At the transition-state theory on r²SCAN+rVV10 level, the reaction [C2H3O2]* + CoCp(CO)2 → [C2H3O2]Co(C5H5)(CO)* + CO (CoCp(CO)2 = dicarbonyl(cyclopentadienyl)cobalt) at a full inhibitor layer of acetic acid (bound by AcOH + OH* → C2H3O2* + H2O; 3.4 per nm²) on amorphous SiO2 with 4.1 OH/nm² (1.45 nm² cell, gas at 10 Pa) (remark: not checked against measurements; one patch of a glass that a learned potential made; the slab has a lower form; with estimated vibrations) shows a Arrhenius activation energy of desorption of the gaseous product (250 °C) of 0.36 eV, a log10 of the prefactor of desorption of the gaseous product in s⁻¹ (250 °C) of 14.8 and a log10 of the rate constant of desorption of the gaseous product in s⁻¹ (250 °C) of 11.4.
According to rev-vdW-DF2//r²SCAN+rVV10, the reaction [C6H5O]* + Hf(NMe2)4 → NMe2* + [C6H5O]Hf(NMe2)3* (Hf(NMe2)4 = tetrakis(dimethylamido)hafnium) at a full inhibitor layer of phenol (bound by phenol → C6H5O* + ½ H2; 2.5 per nm²), less one molecule per cell, on clean (0001) surface of ruthenium (1.57 nm² cell) (remark: not checked against measurements) has a reaction energy (from the separated reactants to the adsorbed products) of -1.81 eV.
According to rev-vdW-DF2//r²SCAN+rVV10, HfCl4 adsorbed on a full inhibitor layer of FC6H4NH2 (bound by FC6H4NH2 → C6H5NF* + ½ H2; 5.4 per nm²), less one molecule per cell, on clean (111) surface of copper (1.48 nm² cell) (remark: not checked against measurements) has a molecular adsorption energy (negative if bound) of -0.35 eV.
At the RPBE//r²SCAN+rVV10 level, the reaction Ru(CO)3(tmm·H)* + H2 → RuH(CO)3* + tmm·H2 on TiN(111), with a full layer of O in the places of the next N, and H on one O in three, carrying the product of O-H* + Ru(tmm)(CO)3 → O-Ru(CO)3(tmm·H)* (0.93 nm² cell) (remark: not checked against measurements; other bonds change too; the precursor's own reaction is doubtful; the reference surface relaxed to a lower form) shows a reaction energy (from the separated reactants to the adsorbed products) of -1.10 eV and a desorption energy of the gaseous product of 0.53 eV.
According to rev-vdW-DF2//r²SCAN+rVV10, the reaction MoO2Cl2 → MoO2Cl* + Cl* on a-HfO2 with 6.7 F/nm² (1.19 nm² cell) (remark: r2SCAN+rVV10 missed its lab check on barriers; includes a rearrangement of the surface; one patch of a glass that a learned potential made; the slab has a lower form) has an activation barrier (from the adsorbed state) of 1.29 eV.
At the transition-state theory on r²SCAN+rVV10 level, the reaction C3H9Si* → CH3* + C2H6Si* at a full inhibitor layer of chlorotrimethylsilane (bound by SiMe3Cl → SiC3H9* + Cl*; 2.0 per nm²) on clean (110) surface of tungsten (1.48 nm² cell) (remark: this method missed its lab check on layers' densities and losses; with estimated vibrations) shows a Arrhenius activation energy of the forward reaction (250 °C) of 0.70 eV, a log10 of the prefactor of the forward reaction in s⁻¹ (250 °C) of 13.2, a log10 of the rate constant of the forward reaction in s⁻¹ (250 °C) of 6.5 and a log10 of the forward rate per site in s⁻¹, ignoring the reverse reaction (250 °C) of 6.5.
According to r²SCAN+rVV10, the reaction Ru(chd)(CO)2* + H2 → RuH(CO)2(chd·H)* (and then RuC8H10O2 leaves to the gas) on Ru(chd)(CO)2*-decorated amorphous Al2O3 (7.2 OH per nm²), made by Ru(chd)(CO)3 → Ru(chd)(CO)2* + CO (1.11 nm² cell) (remark: not checked against measurements; one patch of a glass that a learned potential made; the saddle covers only part of the step; the saddle may be that of another motion; the slab has a lower form) has an activation barrier (from the adsorbed state) of 0.79 eV and a transition-state energy (relative to the separated reactants) of 0.68 eV.
According to rev-vdW-DF2//r²SCAN+rVV10, the reaction [C5H14NSi]* + Si(OH)(OtBu)3 → OH* + [C5H14NSi]Si(OtBu)3* (Si(OH)(OtBu)3 = tris(tert-butoxy)(hydroxy)silane) at a full inhibitor layer of (dimethylamino)trimethylsilane (bound by SiMe3(NMe2) → SiC5H14N* + ½ H2; 2.0 per nm²) on clean (110) surface of molybdenum (1.54 nm² cell) (remark: not checked against measurements; from a constrained structure, not a true saddle) has a transition-state energy (relative to the separated reactants) of 3.25 eV and an activation barrier (from the adsorbed state) of 3.90 eV.